DFT results

formula	symmetry	theory	result
rubidium hexachloroplatinate	Fm-3m	r2SCAN+rVV10	root-mean-square displacement of Rb along one axis at 298 K 0.155 Å; root-mean-square displacement of Pt along one axis at 298 K 0.110 Å; root-mean-square displacement of Cl along one axis at 298 K 0.148 Å
half-Heusler ScPtSb	-	r2SCAN	root-mean-square displacement of Sc along one axis at 298 K 0.071 Å; root-mean-square displacement of Pt along one axis at 298 K 0.072 Å; root-mean-square displacement of Sb along one axis at 298 K 0.067 Å